Simulation summary

Task: estimate the DFT (LDA) result for Sc2GeSiO7 [Cm] (remark: doubtful).
Answer: hole effective mass (harmonic mean over directions) 2.645 mₑ

Task: estimate the rev-vdW-DF2 result for WMoSe3Te [P3m1] (-2.25% uniaxial strain along [11-20], other dimensions held).
Answer: hole effective mass (harmonic mean over directions) 1.310 mₑ, E(ε) − E(0) 6.415 meV atom⁻¹ and uniaxial stress (tension positive) -4.224 GPa